We ran PET-OMat-S (machine-learned potential) on Ag4Au3 in #71 and found that its volume per atom is 18 Å³/atom.
We ran r²SCAN on Sn2AsP in Amm2 and found that its volume per atom is 24 Å³/atom.
When O8Sr2Ti3 in #12 is calculated with rigid-ion Morse (force field), the volume per atom is 14 Å³/atom.
We ran optB88-vdW on ordered In0.5Al0.5S in #166 and found that its volume per atom is 21 Å³/atom.